Calculated properties

Formula  Space group  System  Theory  Remark  Result
W2Nb  #63  -  r2SCAN  -  mass per unit volume 15.45 g/cm³; mean distance to the closest neighbouring atom 2.738 Å; a-axis length 3.201 Å; unit-cell parameter b 13.64 Å; lattice parameter c 4.534 Å; mean distance between the niobium site and the 8 closest atoms 2.794 Å
CdZn7Se8  #156  -  HSE06  -  mass per unit volume 5.231 g/cm³; mean distance to the closest neighbouring atom 2.479 Å; a-axis length 4.059 Å; lattice parameter c 26.74 Å; mean distance between the selenium site and the 4 closest atoms 2.494 Å
Co3NiS6  #148  -  r2SCAN  -  mass per unit volume 4.822 g/cm³; mean distance to the closest neighbouring atom 2.238 Å; a-axis length 5.757 Å; lattice parameter c 15.40 Å; mean distance between the cobalt site and the 6 closest atoms 2.252 Å
Al3BAs3Sb  #38  -  r2SCAN  -  mass per unit volume 4.157 g/cm³; mean distance to the closest neighbouring atom 2.306 Å; a-axis length 3.937 Å; unit-cell parameter b 7.895 Å; lattice parameter c 11.27 Å; average distance from the As site to the atoms in its nearest-neighbour shell 2.322 Å
L12 AlCo3  -  ε_biax = -1.5% in the (001) plane  PBEsol  -  mass per unit volume 7.753 g/cm³; mean distance to the closest neighbouring atom 2.456 Å; shortest Co–X distance (X in the first shell) 2.456 Å; longest Co bond length in the first coordination shell 2.507 Å; strain component in the direction normal to (001) 2.553 %
ScAgCu4  F-43m  -  PBEsol  -  mass per unit volume 8.283 g/cm³; mean distance to the closest neighbouring atom 2.570 Å; a-axis length 6.885 Å; mean distance between the scandium site and the 16 closest atoms 2.887 Å
Mn2InGa  #123  -  PBEsol  doubtful  mass per unit volume 8.377 g/cm³
Mn2C  #140  -  r2SCAN  -  mass per unit volume 7.120 g/cm³; mean distance to the closest neighbouring atom 2.172 Å; a-axis length 5.014 Å; lattice parameter c 4.523 Å; mean distance between the carbon site and the 10 closest atoms 2.190 Å